DFT results

| crystal | space group | case | theory | ΔEf [eV atom⁻¹] | experiment |
|---|---|---|---|---|---|
| SrCdHf2O6 | R-3 | - | r2SCAN | -3.16 | - |
| Bi2O3 | C2/m | spin-unpolarized | r2SCAN | -1.25 | Bi2O3 (monoclinic, P21/c): formation enthalpy = -574 kJ/mol (298 K) |
| Sc2Nb2C3 | R-3m | - | r2SCAN | -0.71 | - |
| BaSrAlTaO6 | P4/nmm | - | r2SCAN | -3.33 | - |
| Co2ZnGa4Ge | P2 | - | r²SCAN+rVV10 | -0.13 | - |
| Ni11Ru11Al20Te2 | P-4m2 | - | r2SCAN | -0.69 | - |
| La2BC | Cmcm | - | r2SCAN | -0.27 | - |
| Ge2P2Se6 | R-3 | - | HSE06+D3 | -0.16 | - |